First-principles data

MACE-MPA-0 (machine-learned potential) predicts that C2HfTi (space group P4/mmm) has an energy of formation of -0.89 eV/atom. DFT-PBEsol gives Sr2TiTaO6 (space group P4/mmm) an energy of formation of -3.18 eV/atom. MACE-MPA-0 (machine-learned potential) gives AlAs2Ga (space group P3m1) (P3m1 ordering, 33% unlike pairs) an energy of formation of -0.42 eV/atom. PBE+D3(BJ) gives O4Sb2Sn (space group R-3m) an energy of formation of -0.89 eV/atom. DFT-PBE gives GaInSe6Y2 (space group P-3m1) an energy of formation of -0.89 eV/atom. PET-MAD-S 1.6 (machine-learned potential) predicts that GeS2 (space group P4_2/nmc) (remark: doubtful: it includes the strain energy of another functional's geometry) has an energy of formation of -0.39 eV/atom. When GeS2 (phase not stated) is measured, the formation enthalpy is -125.4 kJ/mol, or -0.4332 eV/atom (298 K). rev-vdW-DF2 predicts that B2NP (space group P-6m2) has an energy of formation of 0.11 eV/atom. DFT-PBE predicts that In7Mg2Mn2Ni11 (space group C2/m) has an energy of formation of -0.07 eV/atom. SevenNet-0 (machine-learned potential) gives Al5CuNi4 (space group P4/m) an energy of formation of -0.59 eV/atom. DFT-r2SCAN predicts that CrPtSe4 (space group P2/m) (remark: doubtful: it includes the strain energy of another functional's geometry) has an energy of formation of -0.52 eV/atom. DFT-PBE gives Ru2CoNiSi8 (space group Cm) (remark: doubtful: it includes the strain energy of another functional's geometry) an energy of formation of -0.40 eV/atom. SCAN gives rocksalt CNb (remark: doubtful: it includes the strain energy of another functional's geometry) an energy of formation of -0.65 eV/atom. When it is measured, the formation enthalpy is -33.2 kcal/mol, or -0.72 eV/atom (298 K). DFT-PBEsol gives Fe2Si (space group P-3m1) (remark: doubtful: it includes the strain energy of another functional's geometry) an energy of formation of -0.46 eV/atom. In the lab, Fe2Si (phase not stated) shows a formation enthalpy of -77.9 kJ/mol, or -0.269 eV/atom. PBE+D3(BJ) gives CaH2NSc (space group P-6m2) an energy of formation of -0.51 eV/atom. DFT-PBEsol predicts that Fe2O6RuSc (space group R3) has an energy of formation of -1.71 eV/atom. DFT-PBE gives CN3Nb4 (space group P3m1) an energy of formation of -0.59 eV/atom. LAK gives Co9MoTa2 (space group R3m) (remark: doubtful: it includes the strain energy of another functional's geometry) an energy of formation of 0.29 eV/atom. DFT-r2SCAN gives CNNbTi (space group P4/mmm) an energy of formation of -1.28 eV/atom. DFT-PBE predicts that CaCr2O4Sr (space group I4/mmm) (remark: not the ground state) has an energy of formation of -2.11 eV/atom. DFT-PBE predicts that FeMnP (space group P4/nmm) has an energy of formation of -0.53 eV/atom. DFT (LDA) predicts that BrCu2N (space group C2) has an energy of formation of 0.24 eV/atom. DFT-PBEsol gives Ag5In3O4 (space group Pm) an energy of formation of -0.39 eV/atom. DFT (LDA) predicts that Sr2HfPbO6 (space group Fm-3m) has an energy of formation of -2.89 eV/atom. DFT-PBEsol predicts that AgCu2TiW (space group I4mm) has an energy of formation of 0.21 eV/atom.